First-principles data

transition-state theory on ωB97M-V//r²SCAN+rVV10 gives the reaction C4H10O3P* + H2 → BuPO3H2 + H* at a full inhibitor layer of butylphosphonic acid (bound by BuPO3H2 + OH* → PC4H10O3* + H2O; 3.4 per nm²) on amorphous SiO2 with 4.1 OH per nm² (1.45 nm² cell, gas at 10 Pa) (remark: r2SCAN+rVV10 missed its lab check on layers' densities and losses; one patch of a glass that a learned potential made; the slab has a lower form) a Arrhenius activation energy of the reaction from the adsorbed state (250 °C) of 1.62 eV, a log10 of the rate constant of the reaction from the adsorbed state in s⁻¹ (250 °C) of -6.5, a log10 of the reverse rate constant in s⁻¹ (250 °C) of 3.5, a Arrhenius activation energy of desorption of the gaseous product (250 °C) of 1.29 eV, a log10 of the rate constant of desorption of the gaseous product in s⁻¹ (250 °C) of 6.9 and a log10 of the reaction probability per collision (250 °C) of -19.2. transition-state theory on ωB97M-V//r²SCAN+rVV10 predicts that the reaction butanal → C4H8O* (in which the surface's Si-N bond parts) on amorphous Si3N4 with 4.3 NH2 and 4.3 NH per 100 Å² of surface (1.16 nm² cell, gas at 10 Pa) (remark: r2SCAN+rVV10 missed its lab check on sticking probabilities; its edge-sharing tetrahedra may be unusually reactive; one patch of a glass that a learned potential made; the slab has a lower form) has a Arrhenius activation energy of the reaction from the adsorbed state (250 °C) of 0.90 eV, a log10 of the rate constant of the reaction from the adsorbed state in s⁻¹ (250 °C) of 2.5, a log10 of the reverse rate constant in s⁻¹ (250 °C) of -3.7 and a log10 of the forward rate per site in s⁻¹, ignoring the reverse reaction (250 °C) of -3.9.